Calculated properties

* BaGd<sub>3</sub>YSi<sub>3</sub>O<sub>13</sub> (space group P6<sub>3</sub>): r²SCAN+U, at the excited state's structure depth of the Ce³⁺ 5d level below the conduction band minimum 0.72 eV
* LaAlBr6 (space group P-1): r²SCAN+U, at the excited state's structure depth of the Ce³⁺ 5d level below the conduction band minimum 0.75 eV
* Li10BaLa4Al4SiO20 (space group Cm), site: La1: r²SCAN+U, at the excited state's structure depth of the Ce³⁺ 5d level below the conduction band minimum 1.08 eV
* Gd<sub>3</sub>Al<sub>4</sub>SiO<sub>11</sub>N (space group F222), site: Gd4: PBEsol, at the excited state's structure depth of the Ce³⁺ 5d level below the conduction band minimum 0.57 eV
* La<sub>7</sub>Gd<sub>9</sub>Si<sub>8</sub>O<sub>40</sub> (space group P1): r²SCAN+U, at the excited state's structure depth of the Ce³⁺ 5d level below the conduction band minimum 0.73 eV
* Gd<sub>4</sub>Si<sub>3</sub>O<sub>12</sub> (space group R3): r²SCAN+U, at the excited state's structure depth of the Ce³⁺ 5d level below the conduction band minimum 0.70 eV
* Ca<sub>2</sub>Gd<sub>4</sub>Al<sub>7</sub>Si<sub>3</sub>O<sub>23</sub>N (space group C2), site: Gd4: PBEsol, at the excited state's structure depth of the Ce³⁺ 5d level below the conduction band minimum 0.85 eV